Computed values

RuTc in P-6m2; r²SCAN, intrinsic part, bands filled at 300 K; r2SCAN spin Hall conductivity with spin polarization parallel to the spin current 317 ħ/e S/cm; spin-Hall conductivity (SHC) at the r²SCAN level 6 ħ/e S/cm
Bi₃O₃S in R-3; r²SCAN, intrinsic part, bands filled at 300 K; r2SCAN spin Hall conductivity with spin polarization parallel to the spin current 328 ħ/e S/cm; spin-Hall conductivity (SHC) at the r²SCAN level 54 ħ/e S/cm
Ga₃Ca₅ in I4/mcm; r²SCAN, intrinsic part, bands filled at 300 K (remark: without its moments, two meshes differ by 9); r2SCAN spin Hall conductivity with spin polarization parallel to the spin current 11 ħ/e S/cm
ScTeS in Cmcm; r²SCAN, intrinsic part, bands filled at 300 K; r2SCAN spin Hall conductivity with spin polarization parallel to the spin current 15 ħ/e S/cm; spin-Hall conductivity (SHC) at the r²SCAN level 17 ħ/e S/cm